Computed values

r²SCAN with HSE06 band edges gives Ir replacing Ba (Ir_Ba) in tetragonal perovskite barium titanate (at the chemical-potential limit giving the lowest formation energy, Δμ(Ir) = 0 eV, Δμ(Ba) = -5.45 eV (elemental references)) (remark: the perfect host is probably unstable at 0 K; not checked against measurements) a formation energy with the Fermi level at midgap of 2.65 eV. DFT (r2SCAN) predicts that N on O's site with added H near the interface of amorphous Al2O3 on amorphous InGaZn4O7 (2.2 Å into the amorphous InGaZn4O7 from interface 1) (remark: one site in one model; the glass itself may hold the carrier; the passivant doesn't stay bonded at the defect; includes a wider rearrangement of the stack; an unsure charge correction; its depth differs with its charge; the same calculation in HSE06 missed its lab check) has a (+6/+5) charge transition level above the a-InGaZn4O7 VBM of 0.09 eV. r²SCAN+rVV10 predicts that a shorted capacitor of wurtzite ZnO (0001) between Zr(0001) electrodes (8 cation planes thick, hcp Zr strained to fit the film, single domain) (remark: not checked against measurements) has a minimum principal strain of the electrode matched to the film (tensile positive) of -0.3 % and an electrode ε1 (higher principal value, matched to film, tensile +) of -0.3 %. HSE06 on r²SCAN geometries gives an O atom (bonded to 2 In and 2 Zn; 3.34 Å from the defect) at an O vacancy (charge +2; the missing O was bonded to 3 In and 1 Zn; nearest metals Zn at 1.8 Å, In at 2.5 Å, In at 2.7 Å, In at 2.7 Å and Zn at 3.0 Å) in amorphous In-Zn mixed oxide with a molar In-to-Zn ratio of 1:1 (remark: such values missed their lab check; a learned potential made the glass; includes a lasting rearrangement of the glass) a C_Q (e²qQ/h) of ¹⁷O of -2.98 MHz.